Q: What does DFT-PBEsol give for Mn_Mo at the (112)[1-10] STGB in C11b MoSi2 (1.22 solute atoms/nm²) (remark: not checked against measurements)?
A: The E_seg (best site, relative to the matching site in bulk MoSi2, negative if bound) is -0.22 eV.